[LAK on r²SCAN geometries] amorphous gallium zinc oxide with an atomic Ga:Zn ratio of 5:1, Ga atom (bonded to 4 O; to 5 O without the defect; 2.35 Å from the defect) at an O vacancy (charge 0; the missing O was bonded to 3 Ga; nearest metals Ga at 1.5 Å, Ga at 1.5 Å, Ga at 2.4 Å, Ga at 2.9 Å and Ga at 3.3 Å) (remark: such values missed their lab check; a learned potential made the glass): quadrupole coupling C_Q of ⁷¹Ga = 26.5 MHz
[HSE06 hybrid DFT] wurtzite aluminum nitride (P6_3mc), defect pair of calcium substituting for aluminum and zirconium substituting for aluminum, charge +1, spin 1/2, about C1 symmetry, nucleus: Al with 4 N at 1.86 to 1.94 Å, 1.94 Å from the atom with the most spin (remark: the isotropic part lacks core polarization): isotropic ²⁷Al hyperfine coupling a = -20.6 MHz, axial ²⁷Al hyperfine coupling b (A∥ = a + 2b) = 0.89 MHz
[ωB97M-V/SMD//B3LYP-D4] splitting of the Ti–N bond of TiF3-NHTi(OH)3 (a molecular model of the oxidised surface of titanium nitride) on reaction with HF in water, 3 extra explicit H2O, [etchant] = 1 M, incoming ligand coordinates to the metal first (remark: this method missed its lab check; includes the metal's uptake of water; the metal may hold too few waters; forms with a further bridge, which can be much lower, were left out): Gibbs energy of the reactant complex relative to the separated reactants (25 °C) = -81.1 kJ/mol, Gibbs energy of the first transition state relative to the separated reactants (Ti-F forms and H transfer, 25 °C) = -57.3 kJ/mol, Gibbs energy of the intermediate relative to the separated reactants (with the bond whole and a new group other than water on the metal, 25 °C) = -113.6 kJ/mol, Gibbs energy of the second transition state relative to the separated reactants (Ti-N breaks, 25 °C) = -78.7 kJ/mol, Gibbs energy of the product complex relative to the separated reactants (25 °C) = -163.8 kJ/mol
[r²SCAN on HSE06 geometries] bixbyite indium oxide, defect pair of nitrogen substituting for oxygen and zinc substituting for indium, charge +2, spin 1, on the In site with 6 O at a mean 2.19 Å, about C1 symmetry, nucleus: In with 5 O at 2.09 to 2.18 Å, 2.68 Å from the atom with the most spin: quadrupole coupling eQVzz/h of ¹¹⁵In = 286 MHz, net spin on the atom (in its Voronoi cell) = 0.014 electrons
[rev-vdW-DF2 with HSE06 band edges] alpha-bismuth selenide, tellurium substituting for selenium, 6c site, 3 bismuth neighbours, average distance 2.85 Å, chemical potentials fixed at the pure-element values (remark: not checked against measurements): formation energy with Fermi level in mid gap = 0.28 eV, most stable charge with Fermi level in mid gap = 0.00 e
[r2SCAN meta-GGA] amorphous indium gallium oxide with an atomic In:Ga ratio of 1:1, O atom (bonded to 1 In and 2 Ga; 3.70 Å from the defect) at an O vacancy holding two H (charge +2; as one H on metal and a hydroxyl; the missing O was bonded to 3 In and 1 Ga; nearest metals In at 2.0 Å, In at 2.2 Å, Ga at 2.4 Å, In at 2.8 Å and In at 3.8 Å) (remark: not checked against measurements; a learned potential made the glass; without the cell's charged background, about 0.2 eV higher per unit of positive charge; with the core hole its sign may differ): initial-state O 1s binding-energy shift (relative to its element's mean in the defect-free film) = 0.12 eV, initial-state O 1s binding-energy shift (relative to the same atom without the defect) = 0.07 eV
[HSE06+rVV10 on r²SCAN+rVV10 geometries] lone yttrium adatom on suspended monolayer 1H-MoSe2 with one oxygen dopant replacing an Se atom of the upper face (remark: not checked against measurements; from below, a trap on the path costs more to leave; assumes that the spin changes freely): barrier to pass through the sheet from where it lands (from above) = 2.54 eV, barrier to pass through the sheet from where it lands (from below) = 1.09 eV
[rev-vdW-DF2 with HSE06 band edges] monoclinic tungsten trioxide (P2_1/c), interstitial iron atom, Δμi = 0 for all elements, relative to the elemental phases (remark: a lower state may be missing; not checked against measurements): formation energy with Fermi level in mid gap = -3.05 eV, most stable charge with Fermi level in mid gap = 3 e
[HSE06 hybrid DFT] rutile titanium dioxide, technetium substituting for titanium, charge +2, spin 1/2, about C2 symmetry, nucleus: O with 3 Ti at 1.87 to 2.00 Å, 4.6 Å from the atom with the most spin, mean of 4 alike: isotropic ¹⁷O hyperfine coupling a = -0.88 MHz, axial ¹⁷O hyperfine coupling b (A∥ = a + 2b) = -0.41 MHz, quadrupole coupling eQVzz/h of ¹⁷O = 1.70 MHz, field-gradient asymmetry η = 0.86, net spin on the atom (in its Voronoi cell) = 0.002 electrons, net p spin on the atom (in its PAW sphere) = 0.001 electrons
[a mean-field microkinetic model on r²SCAN+rVV10//rev-vdW-DF2 (worse than guessing on published processes)] thermal ALD of Rh on Rh(100) from Rh(CH2CHCH2)(CO)2, then NH3, doses: 10 Pa for 2 s then 100 Pa for 10 s, with 5 s purges (remark: this model missed its lab check; the model has no sink for the precursor's carbon, so any that stays limits growth; saturation is unsure, as dense layers rebuild the surface; no growth of Rh, with solid C favoured; that may be false, as this functional puts deposition too far uphill): net Rh growth per cycle (100 °C) = 0.00 atoms/nm², net Rh growth per cycle (200 °C) = 0.00 atoms/nm², net Rh growth per cycle (300 °C) = 0.00 atoms/nm², net Rh growth per cycle (400 °C) = 0.077 atoms/nm²
[rev-vdW-DF2] bare (111)-oriented Cu, band of the C-C stretch of CH3 bonded to C (mixed with the rock of CH3 bonded to C; skeletal bend at S bonded to C and two Cu; one mode per cell) at the reacting site after the step EtSH → SEt* + H* (EtSH dissociates at a bond to H), computational cell 0.9 nm² in area (remark: not checked against measurements; the product may have lower forms): infrared intensity (per cell, field normal to the surface) = 0.0 km/mol
[ωB97M-V//r²SCAN+rVV10 with a CCSD(T) cluster correction] amorphous SiO2 with 4.1 F per nm², etch step (*O)3SiF + Cl2(g) → (*O)2SiClF + *OCl (Cl2 breaking the Si-O back bond), at a site where one Si atom starts bonded to F at 1.56, O at 1.61, O at 1.62, O at 1.63 Å, 1.45 nm² cell (remark: not checked against measurements; one patch of a glass that a learned potential made; one site of one small amorphous model; the surface is metastable, as it has a lower form): adsorption energy before reaction (negative if bound) = -0.36 eV, reaction energy (from the separated reactants to the product) = 0.38 eV
[rev-vdW-DF2 with spin-orbit coupling] a bilayer of α-In2Se3-type Al2Se3 (fourfold side down) in AbBcA BcCaB stacking, sites lettered from the bottom, anions in capitals (remark: not checked against measurements; rough, as the gap is nearly or fully closed): valence band maximum relative to the vacuum above (at Γ) = -6.569 eV, share of the valence band maximum on layer 1 from the bottom = 0.00 %, share of the valence band maximum on layer 2 from the bottom = 100 %, conduction band minimum relative to the vacuum above (at M) = -6.506 eV, share of the conduction band minimum on layer 1 from the bottom = 98 %, share of the conduction band minimum on layer 2 from the bottom = 2 %
[r²SCAN+rVV10 with HSE06 band edges] alpha-molybdenum ditelluride, interstitial gold atom, Δμi = 0 for all elements, relative to the elemental phases (remark: a lower state may be missing; not checked against measurements): formation energy with Fermi level in mid gap = 1.67 eV, most stable charge with Fermi level in mid gap = 1 e
[PBE0-D3(BJ) on r²SCAN+rVV10 geometries] amorphous SiOCN network in which 11% of the atoms are hydrogen (simulation cell Si40O40N18C10H14), reaction Si-O + CH3OH → Si-OCH3 + H-O of one molecule with one Si-O bond, representative scissile bond of 1.6 Å, attacked Si center bearing 3 O and 1 C, departing O 2-fold coordinated by Si with a bond angle of 120° (remark: not checked against measurements; the glass is a bond-switching model): energy of the molecule beside the bond before it reacts (relative to the free gas and the empty glass) = -0.80 eV
[optB88-vdW//rev-vdW-DF2] Si2H6* + I* → SiH3SiH2* + HI* on Si-terminated Mo3Si(110) with an I precoverage of 5.9 per nm², slab area 1.35 × 10⁻¹⁴ cm² per cell (remark: the same calculation in rev-vdW-DF2 missed its lab check on clean surfaces' barriers; it may split as it lands; the barrier may be too high, as the path starts above the reactants' lowest state; the layer rearranges into a higher form than its reference, and a lower one may exist): activation barrier from the separately adsorbed reactants = 1.51 eV
[HSE06 hybrid DFT] beta-gallium oxide (C2/m), interstitial carbon atom, charge +1, spin 1/2, about C1 symmetry, nucleus: Ga with 6 O at 1.93 to 2.08 Å, 3.2 Å from the atom with the most spin (remark: this charge is never the stable one): quadrupole coupling eQVzz/h of ⁶⁹Ga = 19.0 MHz, field-gradient asymmetry η = 0.68, net spin on the atom (in its Voronoi cell) = 0.012 electrons, net s spin on the atom (in its PAW sphere) = 0.007 electrons, net p spin on the atom (in its PAW sphere) = 0.006 electrons, net d spin on the atom (in its PAW sphere) = 0.002 electrons
[DFT-LDA] perovskite BaTiO3 with 2 Sr for Ba and 2 Zr for Ti in 8 formula units, one quasi-random cell, stress-free, space group Cm, pseudocubic axes a ≤ b ≤ c (remark: the same calculation in r2SCAN+rVV10 missed its lab check; the cell is polar, so this may be a frozen ferroelectric's response; its symmetry isn't settled): soft-mode frequency along a = 122 cm-1, soft-mode frequency along b = 122 cm-1, soft-mode frequency along c = 135 cm-1, soft-mode share of the ionic permittivity along a = 0.12, soft-mode share of the ionic permittivity along b = 0.12, soft-mode share of the ionic permittivity along c = 0.12
[rev-vdW-DF2] bare CoSi2(111), ending in a Si-Co-Si trilayer, ordered monolayer of the carboxylic acid C9H18O2 (R-COOH → RCOO* + ½ H2, R = octyl), 4.1 molecules per nm², 2 per cell (remark: this kind of calculation missed its lab check; such changes were mostly too negative): change in work function on coating = -2.60 eV
[ωB97M-V/SMD//B3LYP-D4] OH⁻-mediated Si–Ge bond scission in the SiGe model cluster Si(OH)3-Ge(GeH3)3 in water, 3 additional explicit H₂O, etchant at 1 mol L⁻¹, associative reaction path (remark: this method missed its lab check): electronic energy of the product complex relative to the separated reactants = -169.4 kJ/mol
[HSE06 on r²SCAN+rVV10 geometries] substitutional Sr atom occupying the Hf site at the (011) wall between head-to-tail 90° domains in polar orthorhombic HfO2 (Pca21), twin variants related by b↔c under (a,c,b), charge q = -2, defect site (0, 0, 0) referred to the nonpolar parent cell, one defect for every 74 Å² of wall (remark: not checked against measurements; the periodic cell distorts the wall's potential step; the wall slides freely from some places; the wall is held partway through a step, so it depends on the defects' spacing; uncorrected for its images' field, which can attract the wall): binding energy to the wall (positive if they attract) = 0.189 eV
[r²SCAN+rVV10//rev-vdW-DF2] Mo(N(CH3)2)4(NH2)* → Mo(N(CH3)2)4* + NH2* on Mo/N-terminated β-Mo2N(001) (remark: the same calculation in rev-vdW-DF2 missed its lab check; may include the slab's own magnetism): activation barrier from the adsorbed reactant = 1.01 eV
[r²SCAN ΔSCF] HfZrO4 (Pc), C on O's site next to Ga on Hf's site, polar orthorhombic phase, Hf and Zr in alternate (001) planes, charge +1, on the O site with 2 Hf at 2.12 to 2.24 Å and 2 Zr at 2.15 to 2.26 Å, atom: Ga with 4 O at 1.86 to 2.05 Å and 1 C at 1.93 Å, part of the defect (remark: such values missed their lab check, which had only other elements): core-level Ga 2p binding-energy shift (relative to Ga on Hf's site at charge -1) = -0.42 eV, initial-state part of the Ga 2p shift (relative to Ga on Hf's site at charge -1) = -0.14 eV, final-state (screening) part of the Ga 2p shift (relative to Ga on Hf's site at charge -1) = -0.28 eV
[PBE0-D3(BJ)/SMD//B3LYP-D4 with no outer waters] formation of [Ir(SO4)(H2O)5]⁺ and H2O from [Ir(H2O)6]³⁺ and SO4²⁻ in aqueous solution, ligand, in any protonation state: sulfate (remark: the same calculation in ωB97M-V/SMD missed its lab check; the method's mean absolute error on like measurements is 10.0 log units): log10 of the binding constant at 25 °C = 20.6